Computed values

Compound	Symmetry	System	Functional	Remark	Result	experiment
rearranged clean β-Ga$_{2}$O$_{3}$(010) + 0.7 adsorbed HBr per nm²	-	1.37 nm² cell	r²SCAN+rVV10	-	mean Bader charge of added H bonded to 1 O 0.63 e; r(H-O), average bond length for added H atoms bonded to 1 O 0.964 Å	-
0.25 ML O(hcp)/Ru(0001)-(2×2)	-	Si atom (in Cl2Si; bonded to 2 Cl, and to O and Ru of the surface) of reacted SiHCl3 (split into Cl2Si (on O and Ru), H (on Ru) and Cl (on Ru)), coverage 0.99 per nm²	RPBE ΔSCF on r²SCAN+rVV10 geometries	its lab check passed, but had no case like this; other products may be lower	binding energy E$_{b}$ of the silicon 2p3/2 level with respect to the Fermi energy after calibration to one experimental line 100.63 eV	-
initially clean amorphous InGaZnO$_{4}$ with 3.4 O atoms per nm² each replaced by 2 Cl	-	1.16 nm² cell	HSE06//r²SCAN+rVV10	a rebuilt layer, which a real surface needn't reach; one patch of a glass that a learned potential made	highest occupied energy level in the top half of the slab with respect to vacuum -8.42 eV; LUMO level of the upper half of the slab relative to vacuum -5.46 eV	-
wurtzite aluminium nitride	P6$_{3}$mc, no. 186	Pb$_{\mathrm{Al}}$, charge -1	GGA-PBEsol	-	minimum principal value of the onsite force-constant tensor Φ$_{ii}$ of the lead atom 14.8 eV/Å²; intermediate principal on-site spring constant k$_{mid}$ of lead 14.9 eV/Å²; on-site force constant of Pb along the stiffest direction 14.9 eV/Å²	-
breaking of the Si-O bond in a cluster model of SiO$_{2}$, Si(OH)$_{3}$-OSi(OSiH$_{3}$)$_{3}$, on reaction with F⁻ in the aqueous phase	-	3 further explicit waters, etchant at 1 mol/L, associative path	LC-ωPBE-D3(BJ)/SMD//B3LYP-D4	this method missed its lab check; the change with temperature is unreliable	base-10 logarithm of the per-bond Eyring rate in s⁻¹ at 80 °C and an etchant concentration of 1 mol L⁻¹ 2.9	-
*CH$_{4}$ → *CH$_{3}$ + *H on the Co/Si-terminated CoSi$_{2}$(110) facet	-	-	optB88-vdW//rev-vdW-DF2	the same calculation in rev-vdW-DF2 missed its lab check	forward barrier E$_{a}$,fwd, referenced to the adsorbed reactant 1.03 eV; transition-state energy referenced to the vapour-phase reactant 0.85 eV	-
α-AlF$_{3}$(01$\bar{1}$2) plus one AlF$_{3}$ unit	-	reaction Al* + NMe3(g) → Al(NMe3)* at the added Al atom (originally bonded to 5 F), 1.92 nm² cell	RPBE//r²SCAN+rVV10	not checked against measurements; a state may be metastable	reaction energy of ligand uptake -0.79 eV	-
gas-phase dissociation InF3(OMe2) → InF2(OMe2) + F	-	-	ωB97M-V//ωB97X-D3(BJ)	not checked against measurements	bond dissociation energy at 0 K 4.72 eV	-
the (31-41) twin boundary in AlB2-type TiB2	-	-	r²SCAN	not checked against measurements	work of separation W$_{sep}$ to relaxed, clean crystal surfaces 4.80 J/m²; bulk W$_{sep}$ on the GB planes 8.41 J/m²	-
two-atom system of uncharged Co and Tc in free space	-	lowest electronic state found, relative to the separate atoms	scalar-relativistic MP2	not checked against measurements; less sure, as one determinant describes the pair poorly; far from CCSD(T), as second order isn't enough	interatomic potential at 1.2 Å 31.27 eV; interatomic potential at 1.5 Å 1.383 eV; interatomic potential at 1.8 Å -5.986 eV	-
two-atom system of uncharged Ti and Pt in free space	-	lowest electronic state found, relative to the separate atoms	scalar-relativistic LDA	not checked against measurements; lacks spin-orbit coupling, which matters here	interatomic potential at 1 Å 137.8 eV; interatomic potential at 1.1 Å 82.07 eV; interatomic potential at 1.2 Å 48.03 eV; interatomic potential at 1.3 Å 26.67 eV; interatomic potential at 1.4 Å 13.20 eV; interatomic potential at 1.5 Å 4.860 eV	-
amorphous phase of In-Ga-Zn-O with 4:2:3 cation stoichiometry	-	Zn atom (bonded to 4 O at 1.89 to 2.13 Å), defect-free, quenched sample 3	r²SCAN	such values missed their lab check; a learned potential made the glass	electric quadrupole interaction constant C_Q(⁶⁷Zn) 31.5 MHz; asymmetry η$_{Q}$ of the quadrupole coupling tensor 0.68	-
SiH$_{3}$F on the Co/Si-terminated (100) surface of CoSi	-	-	detailed balance with unit sticking on rev-vdW-DF2	this method missed its lab check on binding energies; some starts fell apart, so it may be short-lived	lg(k$_{des}$/s⁻¹) at T = 200 °C 4.0; lg(k$_{des}$/s⁻¹) at T = 300 °C 6.0; lg(k$_{des}$/s⁻¹) at T = 400 °C 7.4	-
amorphous Al2O3 with 7.2 OH per nm²	-	reaction O-H* + SiMe2(nBu)(NMe2) → O-SiMe2(nBu)* + HNMe2 (SiMe2(nBu)(NMe2) = butyl(dimethylamino)dimethylsilane), 2.22 nm² cell	r²SCAN+rVV10	not checked against measurements; one patch of a glass that a learned potential made; the slab has a lower form	energy change of reaction from isolated reactants to adsorbed products -1.60 eV; reaction energy from the separated reactants to the separated products -1.19 eV; energy required to desorb the gaseous product 0.41 eV	-
Si(100)-(2×1), OH + H on every dimer, non-alternating (all OH on the same side of the dimer row)	-	reaction O-H* + O-SiH2Cl* → (O)2SiH2* + HCl (later ligand exchange; following O-H* + SiH2Cl2 → O-SiH2Cl* + HCl; the grafted Si is bonded to one O of the surface), 1.18 nm² cell	transition-state theory on HSE06-D3(BJ)//r²SCAN+rVV10	r2SCAN+rVV10 missed its lab check on barriers	log₁₀ of the first-order rate constant for barrier crossing at 100 °C, in s⁻¹ -3.5; log₁₀ of the first-order rate constant for barrier crossing at 200 °C, in s⁻¹ -0.4; log₁₀ of the first-order rate constant for barrier crossing at 300 °C, in s⁻¹ 1.6; log₁₀ of the first-order rate constant for barrier crossing at 400 °C, in s⁻¹ 3.0	-
zinc-blende InSb	F-43m	Ge on Sb's site	HSE06 + a hydrogenic model with r²SCAN's band mass	an unsure finite-size correction; spin-orbit coupling matters here, and is left out; this method missed its lab check	(0/-) charge transition level above the VBM 0.02 eV; (0/-) charge transition level below the CBM 0.35 eV	InSb (F-43m): defect level above the valence band 0.00925 eV (for Ge, acceptor, activation energy), defect level above the valence band 9.25 meV (for Ge, acceptor, Sb site, far-infrared absorption)
substitutional P on the Al site at the Σ3 (111)[1$\bar{1}$0] symmetric tilt grain boundary of CsCl-type NiAl	-	one solute atom per 0.57 nm²	r²SCAN	not checked against measurements	Rice-Wang change in work of separation per solute atom, solute at its most stable site on either fracture surface (negative if embrittling) -1.24 eV; change in ideal work of separation per area, solute in its most stable free-surface site on either side -0.35 J/m²; free-surface segregation energy ΔE$_{seg}$^FS in NiAl, relative to the solute on a substitutional bulk site, for the most stable site on either fracture surface (negative = segregation favored) -1.85 eV	-
oxygen interstitial (O_i) in a-In-Ga-Zn-O with In:Ga:Zn = 2:3:1	-	at a site where it rests at charge 0 as a peroxide ion, with O bonded to Ga at 1.94 Å, In at 2.12 Å, and O bonded to Ga at 2.00 Å, In at 2.61 Å, Fermi level at the conduction band minimum, against ½O2	DD-PBE0	a learned potential made the glass; not checked against measurements, and a related check on crystals missed; one site in one model; includes a lasting rearrangement of the glass	formation energy of the defect in the -2 charge state -2.67 eV	-
SiO2 on Si(001) (model 3)	-	O atom (bonded to 2 Si at 1.62 to 1.63 Å with an angle of 148°; 3.0 Å from the defect's centre; 1.1 Å into the amorphous SiO2 from the interface) at a Si dangling bond (backed by three Si, a model of the Pb1 centre) with added F (charge 0; 0.2 Å into the Si from the interface) in a stack	PBEsol ΔSCF on HSE06 geometries	atoms' shifts narrowly missed their lab check; one small model of the interface	defect-induced shift in the O 1s binding energy of the same atom -0.09 eV; O 1s ΔBE, initial-state part (with defect minus without, same atom) -0.13 eV; contribution of final-state screening to the oxygen 1s XPS shift compared with the same atom without the defect 0.04 eV	-
hafnium(IV) silicate	I4$_{1}$/amd, no. 141	Va$_{\mathrm{Hf}}$, charge -1, spin 1/2, about C1 symmetry, nucleus: Hf with 8 O at 1.97 to 2.36 Å, 2.36 Å from the atom with the most spin	HSE06	this charge is never the stable one; the isotropic part lacks core polarization	isotropic hyperfine coupling constant of ¹⁷⁷Hf -12.1 MHz; axial part (A∥ − A$_{iso}$)/2 of the ¹⁷⁷Hf hyperfine tensor -0.47 MHz	-
unimolecular decomposition SiH$_{2}$FBr⁻ → Br + SiH$_{2}$F⁻ in vacuum	-	-	ωB97M-V//ωB97X-D3(BJ)	not checked against measurements	reaction energy for dissociation at 0 K 2.64 eV	-
α-PbO2-type TiO2 with 1 Ba for Ti and 1 O vacancy in 12 formula units	-	lowest arrangement found, stress-free, space group P1	r²SCAN+rVV10	not checked against measurements; the α-PbO2-type cell is probably only metastable; the α-PbO2-type cell is partly reconstructed; the α-PbO2-type cell's phonons weren't tested	shortest lattice parameter 4.782 Å; second-largest lattice parameter 4.872 Å; largest lattice constant 5.545 Å; volume per formula unit 32.21 Å^3; maximum ionic displacement relative to the ideal sites 0.90 Å	-
the reaction 2 Al(C2H5)3(g) + 1/2 [Cu(Me-amd)]2(g) → CuAl2(s) + CH3CHNCH3(g) + 6 C2H4(g) + HCN(g) + 7/2 H2(g)	-	Me-amd: N,N'-dimethylacetamidinate	ωB97M-V with measured sublimation enthalpies and rev-vdW-DF2's formation energy of the solid	this method missed its lab check	ΔH(298 K) of reaction 5.67 eV	-
missing O atom with S added, near the boundary of amorphous Al$_{2}$O$_{3}$ on amorphous InGaZnO$_{4}$	-	5.1 Å into the amorphous Al2O3 from interface 1	r²SCAN	one site in one model; not checked against measurements	energy released on binding a free S atom, with the defect in charge state +1 both before and after 3.26 eV; energy released on binding a free S atom, with the defect in charge state 0 both before and after 5.27 eV	-